DFT results

When the Ir-Pd compound IrPd2 [I4/mmm] (in the unit cell of CoPd2) is calculated with WC, the density of states within about 0.2 eV of the Fermi level is 1.573 states/eV per atom and the mean Fermi velocity is 3.583 10⁵ m/s.
We ran HSE06 on the Mg-Ti-Rh-Zn compound MgTiRh4Zn2 [P4/mmm] (+3.6% shear deformation between [100] and [001]) and found that its density of states within about 0.2 eV of the Fermi level is 0.292 states/eV per atom.
We ran HISS on the Mn-Fe-Tl compound MnFe5Tl4 [P4/mmm] (in the unit cell of MnFe5Al4) (remark: doubtful: the cell isn't fully relaxed) and found that its density of states within about 0.2 eV of the Fermi level is 0.277 states/eV per atom, its spin polarisation near the Fermi level is -25.66 % and its largest spin moment on one atom is 3.940 μB.
When the Pd-Fe compound PdFe4 [C2/m] is calculated with r2SCAN, the density of states within about 0.2 eV of the Fermi level is 0.544 states/eV per atom, the spin polarisation near the Fermi level is -55.91 % and the largest spin moment on one atom is 2.901 μB.
We ran PBEsol+SOC on FePSe4 [C2/m] and found that its density of states within about 0.2 eV of the Fermi level is 0.441 states/eV per atom, its largest spin moment on one atom is 1.025 μB and its largest orbital moment on one atom, in size is 0.044 μB.
When CdSiN2 [P-6m2] (on the lattice of ZnSiN2) is calculated with r2SCAN+rVV10, the density of states within about 0.2 eV of the Fermi level is 0.336 states/eV per atom and the mean Fermi velocity is 5.834 10⁵ m/s.
We ran HSE06 on LaMnSiN [P4/nmm] (uniaxial ε_[001] = -3.6%, ε⊥ = 0) and found that its density of states within about 0.2 eV of the Fermi level is 0.300 states/eV per atom, its spin polarisation near the Fermi level is -27.37 % and its largest spin moment on one atom is 2.875 μB.
When TiW4 [I4/m] is calculated with LDA, the density of states within about 0.2 eV of the Fermi level is 0.561 states/eV per atom.